Computed values

[RPBE//r2SCAN+rVV10] fluorinated rutile GeO2(110) with 5.6 terminal and 5.6 bridging F per nm², etch step *GeF2 + *O + HF(g) + HF(g) → *GeF2-F + *O-H + HF(g) (HF splitting its H-F bond over GeF2 and O, with a second HF as the proton's relay), at a site with one Ge that starts bonded to O at 1.84, O at 1.84, O at 1.86, O at 1.86, F at 1.92 and F at 1.92 Å, 1.07 nm² cell (remark: not checked against measurements; other bonds change too; sensitive to the slab's thickness; the product isn't quite the equation's): reaction energy ΔEr (free reactants → free products) = 2.12 eV, reaction energy from separated reactants to adsorbed products = 2.16 eV, desorption energy E_des of the volatile product = -0.05 eV
[RPBE//r2SCAN+rVV10] (0001) surface of AlN, hydrogen-terminated away from the reaction site, reaction OH* + H* → H2O(g) (recombinative desorption) at two neighbouring top atoms (Al-OH and Al-H), H on three top atoms in four, 1.00 nm² cell (remark: not checked against measurements): reaction energy ΔEr to the isolated products = 3.25 eV, energy change of reaction up to the adsorbed products = 2.02 eV, energy of desorption of the gaseous product = 1.23 eV
[optB88-vdW//rev-vdW-DF2] surface reaction CH3CH2CH2C_ads → CH3CH2CHC_ads + H_ads on single-crystal Ir(100) (remark: not checked against measurements): reaction energy with each species adsorbed separately = -0.03 eV
[optB88-vdW//rev-vdW-DF2] the reaction ZrCp2Cl* + AlH3Cl* → ZrHCp2Cl* + AlH2Cl* on Al-terminated D023-ZrAl3(110) (remark: this method puts whole depositions too far uphill): reaction energy with each species adsorbed separately = -0.52 eV
[RPBE//rev-vdW-DF2] breakdown of CHCCHCCHC already adsorbed on rhodium (100) into CHCCHCCH* and adsorbed C (remark: not checked against measurements): reaction energy with each species adsorbed separately = -0.22 eV
[r2SCAN+rVV10] In0.5Ga0.5As(110) (clean surface), etch step *Ga + *AsH2 + HF(g) → *Ga-F + AsH3(g) (HF turning AsH2 into AsH3, with its F going to Ga; once the site has reacted with 2 HF), 1.46 nm² cell (remark: not checked against measurements; other bonds change too; the alloy is an ordered stand-in): reaction energy from separated reactants to separated products at the most favorable site found = 0.14 eV
[r2SCAN+rVV10//rev-vdW-DF2] SiCl3OCH(CH3)2* dissociation into CH3CH(CH3)O* and SiCl3* on the Si/Ti-terminated Ti5Si3(0001) surface (remark: not checked against measurements; run without spin, with rev-vdW-DF2's change with spin added; the program warned about an electronic state): reaction energy with each species adsorbed separately = -2.16 eV
[rev-vdW-DF2//r2SCAN+rVV10] RuAl(110) with 1.0 Cl per nm² on its terrace, etch step *RuCl + *Cl → RuCl2(g) (the Ru is an adatom, and takes Cl from the terrace), 1.00 nm² cell (remark: not checked against measurements; its electronic state is in doubt; r2SCAN+rVV10's magnetism here may be an artefact): ΔE to the adsorbed final state, prior to desorption = 0.30 eV
[r2SCAN+rVV10//rev-vdW-DF2] CHOH* → HCO* + H* on the Al-terminated Ni2Al3(10-11) surface (remark: not checked against measurements): reaction energy with each species adsorbed separately = -1.72 eV
[rev-vdW-DF2] MoI(ads) → Mo(ads) + I(ads) on Mo3Si(110) (Si termination) with 11.8 Si nm⁻² preadsorbed, 1.35 nm² cell (remark: this method puts whole depositions too far uphill; the surface itself rearranges): reaction energy with each species adsorbed separately = 0.32 eV
[HSE06-D3(BJ)//r2SCAN+rVV10] otherwise bare Si(001)-(2×1), reaction Si2H5* → SiH2* + SiH3* (decomposition of an adsorbed fragment; the group's SiH3 moves to a surface Si atom that is three or more bonds from its site, and its Si atom bonds to a surface Si atom that is two bonds from its site) at the two atoms of one dimer (Si-Si2H5 and Si-H), 2.36 nm² cell (remark: not checked against measurements; a state with two lone dangling bonds may have a lower, spin-polarized form; other bonds change too; the reference surface relaxed to a lower form): reaction energy (ΔE_rxn) = -0.55 eV
[RPBE//rev-vdW-DF2] the reaction CHCHCHCC* → C2H2* + CHCC* on Hf/N-terminated HfN(100) (remark: not checked against measurements): reaction energy with each species adsorbed separately = 0.85 eV